| compound | space group | functional | onset of direct absorption at 1 per μm [eV] | theoretical onset above band gap [eV] | onset of direct absorption at 10 per μm [eV] | direct absorption at 589 nm [per μm] | efficiency of an ideal solar cell 0.5 μm thick by direct absorption [%] |
|---|---|---|---|---|---|---|---|
| C8H9BF5NS | P-1 | r2SCAN+rVV10 shifted to the HSE06 gap | 5.13 | 0.37 | 5.47 | 0.00 | 0.0 |